DFT results

formula & case & theory & remark & ⟨d(F-Hf)⟩ to the surface before the kick [angstrom] & Bader charge on the kicked F atom before the kick [e] & average QTAIM charge of the Hf atoms directly bonded to it before the impulse [e] \\
\hline
a-HfO$_{2}$ with F (reconstructed) & recoil ejection of F from the surface, momentum imparted along the outward normal to F lying 1.66 Å below the uppermost atom and held to the surface by 2 F-Hf bonds, 1.19 nm² surface cell at 0 K & r2SCAN & a learned potential made the glass & 2.09 & -0.73 & 2.70 \\